CaIn₂Pb (No. 123)
functional: PET-MAD-S 1.6 (machine-learned potential)
ΔEf: -0.39 eV per atom

Tl3Bi3Te5Se (Cm)
functional: BLYP
remark: doubtful: it includes the strain energy of another functional's geometry
ΔEf: -0.29 eV per atom

Ti2TaAl3 (Cmmm)
functional: LAK
remark: doubtful: it includes the strain energy of another functional's geometry
ΔEf: -0.40 eV per atom

TcAuF₆ (No. 148)
functional: GGA-PBEsol
ΔEf: -1.54 eV per atom

In₂GaP₂As (No. 8)
functional: optB88-vdW
remark: doubtful: it includes the strain energy of another functional's geometry
ΔEf: -0.26 eV per atom

CaCu₂Sn₂ (No. 129)
functional: r²SCAN-L
ΔEf: -0.28 eV per atom

NbV₅C₄ (No. 83)
functional: SCAN
remark: doubtful: it includes the strain energy of another functional's geometry
ΔEf: -0.30 eV per atom

NbAu₄ (No. 166)
functional: RPA@r²SCAN
ΔEf: -0.02 eV per atom

InAl₂BSb₄ (No. 115)
functional: PET-OMat-S (machine-learned potential)
ΔEf: 0.13 eV per atom

Cu3PSe4 (I-42m)
functional: DFT-LDA
ΔEf: -0.14 eV per atom

FeAlSn (I4mm)
functional: r²SCAN
ΔEf: 0.18 eV per atom

NaTlAu₂I₄ (No. 23)
functional: TPSS
remark: doubtful: it includes the strain energy of another functional's geometry
ΔEf: -0.52 eV per atom

Sr₂Ni₄CuSb₃ (No. 115)
functional: SevenNet-l3i5 (machine-learned potential)
ΔEf: -0.45 eV per atom

Ti₃Co₂Cu (No. 164)
functional: MACE-MPA-0 (machine-learned potential)
ΔEf: -0.27 eV per atom

Ru8Ni (I4/mmm)
functional: WC
remark: doubtful: it includes the strain energy of another functional's geometry
ΔEf: 0.11 eV per atom

FrKGaAgCl₆ (No. 216)
functional: SCAN
ΔEf: -1.55 eV per atom

Pt₂Se₃ (No. 63)
functional: MACE-MPA-0 (machine-learned potential)
remark: doubtful: it includes the strain energy of another functional's geometry
ΔEf: -0.20 eV per atom

Ta₃Nb₂C₅ (No. 71)
functional: PET-OMat-S (machine-learned potential)
ΔEf: -0.60 eV per atom

Rb₃Cs₃Cd₆AsP₅ (No. 157)
functional: MS0
remark: doubtful: it includes the strain energy of another functional's geometry
ΔEf: -0.37 eV per atom

SrPdCoAl₅ (No. 44)
functional: vdW-DF2
remark: doubtful: it includes the strain energy of another functional's geometry
ΔEf: -0.53 eV per atom

In₂CoNiSb₂ (No. 160)
functional: RPA@r²SCAN
ΔEf: -0.13 eV per atom

BaGe₆ (No. 63)
functional: r²SCAN
ΔEf: -0.18 eV per atom

Se₃S (No. 5), C2 order with 0% unlike pairs
functional: r²SCAN+D3(BJ)
ΔEf: 0.01 eV per atom

Co5Pt2PdNi2 (P4/mmm)
functional: r²SCAN
remark: doubtful: it includes the strain energy of another functional's geometry
ΔEf: 0.00 eV per atom

TaMnPd₆ (No. 123)
functional: DFT-LDA
ΔEf: -0.36 eV per atom

ZrO₂ (No. 152)
functional: r²SCAN
ΔEf: -3.40 eV per atom
experiment: ZrO2 (phase not stated): formation enthalpy -1097 kJ/mol (298 K)

Y₅O₇ (No. 12)
functional: MACE-MPA-0 (machine-learned potential)
ΔEf: -3.52 eV per atom

MgCd2Hg2S5 (R3m)
functional: HSE
ΔEf: -0.69 eV per atom

Ni3Cd (Pmm2)
functional: PET-OMat-S (machine-learned potential)
ΔEf: 0.17 eV per atom

Sc₄CoPt₃ (No. 25)
functional: MACE-MPA-0 (machine-learned potential)
remark: doubtful: it relaxed to a cell whose proportions differ from the given one's by over 8%
ΔEf: -0.95 eV per atom

La2GaTe (Cmcm)
functional: GGA-PBEsol
ΔEf: -1.07 eV per atom

CuMoO₄ (No. 63)
functional: HSE
ΔEf: -1.53 eV per atom
experiment: CuMoO4 (P-1): formation enthalpy -225 kcal/mol (298 K)